According to GGA-PBEsol, Zn replacing Pt in PtPdSrAs2 [Cmme] (on 1 of 6 sublattice sites) has a substitution energy of 0.69 eV.
According to optB86b-vdW, Ag3CuCo4 [P-6m2] has a calculated band gap of 0.00 eV.
At the GGA-PBEsol level, a (100) slab of FeB-type ZrGe (3.5 Å thick film) shows a surface energy of 2.21 J/m2.
According to rev-vdW-DF2, a (100) slab of W3Ti2 [C2/m] (12.9 Å thick film) has a density of states within about 0.2 eV of the Fermi level of 1.211 states/eV per atom.